Computed values

Q: What does HSE06 (relaxed in HSE06) give for F on O's site in amorphous In-Ga-Zn oxide (In:Ga:Zn = 2:1:3) (at an O site originally bonded to Ga at 1.89 Å, In at 2.09 Å, In at 2.19 Å, Fermi level at the conduction band minimum, against ½F2 and ½O2) (remark: a learned potential made the glass; not checked against measurements; one site in one model; may include the glass's own relaxation)?
A: The defect formation energy, q = -1 is 0.85 eV.

Task: estimate the rev-vdW-DF2 result for Nb(cyclo[CCHCHCHCH])(CO)4 adsorbed on Si-terminated NbSi2(10-12) (remark: the surface itself rearranges; some starts fell apart, so it may be short-lived).
Answer: largest Nb-C bond length inside the adsorbate 2.48 Å, maximum C–C bond distance in the adsorbate 1.45 Å and largest C-O bond length inside the adsorbate 1.36 Å

Task: estimate the rev-vdW-DF2 result for surface-bound SiI3N(CH3)2 on silicon-terminated Mo3Si(110) (remark: an adsorbate has partly split).
Answer: largest Si-I bond length inside the adsorbate 2.99 Å

Q: What does HSE06 hybrid DFT give for Co on the Si site (Co_Si) in sinoite (Si2N2O) (minimum-energy configuration at every charge state) (remark: not checked against measurements)?
A: The relaxation volume at charge -1, Fermi level at the top of the valence band is 10.0 Å3 and the trace of the relaxation volume tensor for q = -1, E_F at the CBM is 0.8 Å3.

Q: What does HSE06-D3(BJ)//r2SCAN+rVV10 give for the etch step (*Si)2(*SiH)SiCl + HF(g) → (*Si)2SiClF + *SiH2 (HF breaking the Si-Si dimer bond) on H/Si(100)-(2×1) with H-Si-Si-H dimers (1.18 nm² surface cell) (remark: its k-points omit Γ, so the gap may be too wide)?
A: The calculated thin-slab bandgap (before the etch step, surface states included) is 2.10 eV, the vacuum-aligned HOMO level of the starting slab is -5.71 eV, the slab LUMO energy vs. vacuum before the reaction step is -3.61 eV, the calculated E_g of the thin slab at the TS, surface states included is 2.13 eV and the calculated band gap of the thin slab with adsorbed products, including surface states is 2.15 eV.

Task: estimate the rev-vdW-DF2 result for the reaction Ir(EtCp)(cod)* → Ir(cyclo[CCH2CH2CHCHCH2CH2CH])(EtCp)* + H* on Si-terminated IrSi(011) (axes b < a < c) (cod: 1,5-cyclooctadiene) (remark: this method puts whole depositions too far uphill).
Answer: energy change of the surface reaction, each species adsorbed on its own -0.75 eV

Task: estimate the ωB97M-V//ωB97X-D3(BJ) result for the gas-phase dissociation pyrrole⁺ → C4H4N⁺ (SMILES C1=C[N]C=C1) + H (remark: not checked against measurements; a ground state's spin is unsure).
Answer: 0 K dissociation energy 4.97 eV

Q: What does r2SCAN+rVV10 give for one CH4 molecule in amorphous silicon oxycarbide with 9% C and no H (modelled as Si42C10O64) (at one cell's lowest site, centred 3.35 Å from the nearest atom of the undisturbed glass, closest contact H to O 3.01 Å, at rest) (remark: the glass is a bond-switching model)?
A: The atoms-in-molecules (AIM) net molecular charge is 0.01 e, the maximum intramolecular bond distance is 1.093 Å, the displacement of the most displaced atom of the amorphous host is 0.01 Å and the strain energy E_strain of the host glass is 0.00 eV.